orthorhombic GeO₈Si₂Ti (Immm, no. 71), (001) biaxial strain, ε = -1.6% | DFT-PBEsol | theoretical smallest direct gap: 1.649 eV
tetragonal Cu₂InPd (P4/mmm, no. 123) | MS2 | density of states within about 0.2 eV of the Fermi level: 0.389 states/eV per atom | mean Fermi velocity: 7.227 10⁵ m/s